Simulation summary

LaZn2HgSi (I4mm) by HSE (remark: without LO-TO splitting) -> top optical phonon 294 cm-1
Y3Au2Ga (P4/mmm), +1.5% uniaxial strain along [100] by r²SCAN (remark: without LO-TO splitting) -> top optical phonon 170 cm-1